Calculated properties

* aqueous [TiCl4(H2O)2], octahedral, singlet: B3LYP-D4/C-PCM with no outer waters shortest bond length from Ti to Cl 2.249 Å, longest bond length from Ti to Cl 2.307 Å, bond length from Ti to water 2.177 Å